According to DFT-r2SCAN, La6C3F2 in C2/m has a La–C nearest-neighbor distance of 2.58 Å and a La–F nearest-neighbor distance of 2.79 Å.

At the DFT-r2SCAN level, monoclinic V3MnRh6 in P21/m, monoclinic shows a V–Rh nearest-neighbor distance of 2.57 Å, a Mn–Rh nearest-neighbor distance of 2.63 Å and a smallest rhodium–rhodium separation d_min of 2.64 Å.

At the DFT-r2SCAN level, ScPd8Sn2 in Immm shows a Pd–Sn nearest-neighbor distance of 2.68 Å and a Sc–Pd nearest-neighbor distance of 2.75 Å.

According to DFT-r2SCAN, tetragonal Cr2AgAu9 in P4/mmm, tetragonal has a Cr–Au nearest-neighbor distance of 2.87 Å, a smallest gold–gold separation d_min of 2.88 Å and an Ag–Au nearest-neighbor distance of 2.90 Å.

At the DFT-r2SCAN level, tetragonal CoPdGa2 in P4/mmm, tetragonal shows a Co–Ga nearest-neighbor distance of 2.49 Å and a Pd–Ga nearest-neighbor distance of 2.66 Å.

According to DFT-r2SCAN, monoclinic CaCuScSe3 in P21/m, monoclinic has a Cu–Se nearest-neighbor distance of 2.43 Å, a Sc–Se nearest-neighbor distance of 2.68 Å and a Ca–Se nearest-neighbor distance of 2.97 Å.

According to DFT-r2SCAN, orthorhombic Zr2V3Ge4 in Pnma, orthorhombic has a V–Ge nearest-neighbor distance of 2.48 Å, a smallest germanium–germanium separation d_min of 2.56 Å and a Zr–Ge nearest-neighbor distance of 2.71 Å.

At the DFT-r2SCAN level, tetragonal Mg2AgSn in P4/mmm, tetragonal shows a Mg–Ag nearest-neighbor distance of 3.05 Å and a Mg–Sn nearest-neighbor distance of 3.05 Å.